Simulation summary

Q: What does r²SCAN give for Cu6ZnGa3 (No. 11)?
A: The ρ × λ (worst axis) is 10.4 ×10⁻¹⁶ Ω m².